When intermetallic MnCo₃Ga₄ [P4/mmm] (+1% uniaxial strain along [001]) is calculated with PBEsol+SOC, the magnetic moment per atom is 0.24 Bohr magnetons per atom.
We ran PBEsol+SOC on CoNi2Ga [P4/mmm] (-2% uniaxial strain along [001]) and found that its magnetic moment per atom is 0.48 Bohr magnetons per atom.
We ran vdW-DF-cx on hexagonal FeGe [P6/mmm] and found that its magnetic moment per atom is 0.66 Bohr magnetons per atom. In the lab, FeGe (B20, P213) shows a saturation moment per atom of 0.5 μB (bulk, field-saturated helimagnet).
When intermetallic Ni₂Al [Fd3̄m] (on the lattice of Ni2In) is calculated with r2SCAN, the magnetic moment per atom is 0.18 Bohr magnetons per atom.
We ran MS1 on intermetallic MnOs₂Al₃ [Cmmm] and found that its magnetic moment per atom is 0.00 Bohr magnetons per atom.
We ran r2SCAN on the lanthanum manganese silicide LaMnSi [P4/nmm] (on the lattice of LaMnGe) (remark: doubtful: it relaxed to a cell whose proportions differ from the given one's by over 8%) and found that its magnetic moment per atom is 1.27 Bohr magnetons per atom. In experiments on unstrained LaMnSi (PbFCl type, P4/nmm), the saturation moment per atom is 0.08 μB.
When intermetallic VNb₂Pt [P4₂/mmc] is calculated with vdW-DF, the magnetic moment per atom is 0.14 Bohr magnetons per atom.
We ran WC on intermetallic TiCuAu [I4mm] and found that its magnetic moment per atom is 0.10 Bohr magnetons per atom.
When the calcium cobalt oxide CaCo₂O₆ [P3̄1m] is calculated with HSE06, the magnetic moment per atom is 0.44 Bohr magnetons per atom.
We ran HSE06+D3(BJ) on CuSnO3 [Pmma] and found that its magnetic moment per atom is 0.20 Bohr magnetons per atom.
When intermetallic TiV₃ [P4/mmm] (on the lattice of TiNb3) is calculated with AM05+SOC, the magnetic moment per atom is 0.51 Bohr magnetons per atom.
We ran SCAN on intermetallic TiIrCoAl [F4̄3m] and found that its magnetic moment per atom is 0.25 Bohr magnetons per atom.
We ran WC on the chromium oxide CrO [P4₂/mmc] (remark: not the ground state) and found that its magnetic moment per atom is 1.62 Bohr magnetons per atom.
When the rubidium manganese iodide Rb₂MnI₄ [I4/mmm] is calculated with r2SCAN+rVV10, the magnetic moment per atom is 0.00 Bohr magnetons per atom.
When intermetallic FeIr₃ [I4/mmm] is calculated with HSE06, the magnetic moment per atom is 0.97 Bohr magnetons per atom.
We ran optB88-vdW on the sodium lanthanum vanadium oxide NaLaVO₄ [P4/nmm] (-1.5% uniaxial strain along [001]) (remark: not the ground state) and found that its magnetic moment per atom is 0.12 Bohr magnetons per atom.